Simulation summary

Q: What does HSE06 give for BeMg3S2Se2 (space group R3m) (-2.25% biaxial strain in the (10-10) plane, other dimensions held)?
A: The calculated direct band gap is 3.693 eV, the hole conductivity effective mass (directional harmonic mean) is 0.596 m_e, the strain energy is 10.44 meV atom⁻¹ and the mean in-plane normal stress in the tension-positive convention is -3.457 GPa.

Task: estimate the PBEsol result for Hf$_2$Ge (space group I4/mcm, no. 140) (+1.6% isotropic strain within the (110) plane).
Answer: strain energy 8.296 meV atom⁻¹ and mean in-plane normal stress in the tension-positive convention 4.322 GPa

Task: estimate the r2SCAN+rVV10 result for Cu5O8 (space group F-43m) (remark: doubtful).
Answer: V/N 10 Å3/atom

Q: What does PBEsol give for WCo$_2$Ni (space group P4/mmm, no. 123) (remark: without LO-TO splitting)?
A: The highest phonon wavenumber at q = 0 (without LO–TO splitting) is 258 cm-1.

Task: estimate the r²SCAN result for FeAl (iron monoaluminide) (space group R$\bar{3}$m, no. 166) (remark: not the ground state).
Answer: magnetic moment per atom 1.2 μ_B/atom

Task: estimate the r²SCAN result for Zr2Al3Ni (space group R-3m).
Answer: electronic density of states near the Fermi level (within about 0.2 eV) 0.847 states/eV per atom

Task: estimate the PBEsol result for RhPtNiGa (space group F$\bar{4}$3m, no. 216) (+0.75% isotropic strain within the (110) plane).
Answer: magnetic moment per atom 0.2 μ_B/atom

Task: estimate the HSE06 result for LaTaO$_4$ (lanthanum tantalate) (space group Pbca, no. 61).
Answer: calculated electronic band gap 4.0 eV